DFT results

At the HSE06-D3(BJ)//r2SCAN+rVV10 with a ωB97M-V cluster correction level, the etch step (*O)2Si(CH3)2 + HF(g) → (*O)2SiF(CH3) + CH4(g) (HF replacing CH3) on non-crystalline SiO2 carrying 4.1 Si-CH3 moieties per nm² (fourfold-coordinated Si, initially 1.64/1.65 Å from its O neighbors and 1.84/1.85 Å from its C neighbors, 1.84 Å bond dissociates, 1.45 nm² simulation cell) (remark: not checked against measurements; may include the release of crowding strain; one patch of a glass that a learned potential made; one site of one small amorphous model) shows an overall reaction energy (isolated reactants to isolated products) of -2.25 eV, a reaction energy from separated reactants to adsorbed products of -2.33 eV and an energy required to desorb the volatile reaction product of 0.08 eV. At the r2SCAN+rVV10//rev-vdW-DF2 level, the reaction (EtCp)* + O* → cyclo[C(CH2CH2)CHCHCHCH]* + OH* on Mo(110) (remark: not checked against measurements) shows a reaction energy at infinite separation of the adsorbed species of 0.50 eV.